{"formula": "isolated slab with 3 metal-atom layers built from bulk P42/nmc Hf0.5Zr0.5O2 in the (101) orientation", "case": "Miller indices w.r.t. a = 3.6, b = 3.6, c = 5.2 Å, alternating Hf/Zr planes, free in-plane lattice, areas normalized to the unrelaxed cut, clean", "xc": "r²SCAN on r²SCAN+rVV10 geometries", "remark": "not checked against measurements", "γ_surf (mean of both faces) [J/m^2]": 1.0}
{"formula": "free-standing (110) slab of nonpolar orthorhombic (Pbcn) ZrO2 with 6 cation layers", "case": "orientation given in the axes of a 5.0 × 5.6 × 5.2 Å cell, both faces clean, constrained to its original symmetry", "xc": "one-shot HSE06 on r²SCAN+rVV10 orbitals and geometries", "remark": "not checked against measurements; the Pbcn crystal isn't quite a minimum; keeps its phase only while its symmetry is held", "γ_surf (mean of both faces) [J/m^2]": 1.4, "energy above the bulk monoclinic (P21/c) polymorph [meV per cation]": 390.1}